formula	space group	functional	remark	result
BiAl3O6	R3	SevenNet-0+D3(BJ) (machine-learned potential)	-	formation energy -2.6 eV per atom
Al4 S1 Se2 Te1	P3m1	SevenNet-l3i5+D3(BJ) (machine-learned potential)	without LO-TO splitting	highest zone-center phonon frequency 516 cm⁻¹